Simulation summary

ωB97M-V//r2SCAN+rVV10 run on amorphous HfO2 with 6.7 OH per 100 Å² of surface, reaction O-H* + Y(MeCp)3 → O-Y(MeCp)2* + MeCpH (Y(MeCp)3 = tris(methylcyclopentadienyl)yttrium) at a full inhibitor layer of butanethiol (bound by BuSH + OH* → C4H9S* + H2O; 3.3 per nm²), 1.19 nm² cell (remark: not checked against measurements; a spectator ligand has slipped on or left its metal; a surface atom is drawn up, over an unknown barrier; one patch of a glass that a learned potential made) finished: reaction energy with the products still adsorbed, referenced to the separated reactants = 0.74 eV
rev-vdW-DF2//r2SCAN+rVV10 run on TiN(100) (clean surface), reaction MoCl5 → MoCl4* + Cl* at a full inhibitor layer of 1-octanethiol (bound by OctSH → C8H17S* + ½ H2; 5.6 per nm²), less one molecule per cell,, 1.78 nm² cell (remark: not checked against measurements; other bonds change too; the inhibitors move aside, over an unknown barrier; the reference layer relaxed to a lower form) finished: reaction energy with the products still adsorbed, referenced to the separated reactants = -1.15 eV